With PBEsol on HSE06 geometries, we obtain for the K_Al defect in wurtzite aluminum nitride (space group P63mc, No. 186) (charge -1, spin 1/2, about Cs symmetry, nucleus: Al with 4 N at 1.88 to 1.91 Å, 3.19 Å from the atom with the most spin) a ²⁷Al nuclear quadrupole coupling constant (NQCC) of 2.44 MHz and a net spin within the atom's Voronoi cell of 0.000 electrons.